Compound  Symmetry  Method  Formation energy from the elements [eV per atom]
Fe3NiP2  Amm2  r²SCAN  -0.36